formula	case	theory	remark	highest harmonic wavenumber of H [cm-1]	Bader charge of H [e]
interstitial H in amorphous In-Ge oxide (In:Ge = 5:1)	charge -1, with H bonded to In at 1.80 Å, In at 2.16 Å, and 2.47 Å from the nearest O	DFT (r2SCAN)	a learned potential made the glass; this method's wavenumbers just missed their lab check	1516	-0.41